DFT results

Formula & Space group & Case & Theory & Calculated bandgap energy [eV] \\
\hline
MoTaB (001) surface & Cmcm, orthorhombic & 4.7-Å-thick slab & rev-vdW-DF2 & 0.00 \\
ZrMoSi & Pnma & (001) surface, 4.1 Å film & DFT-HSE06 & 0.00 \\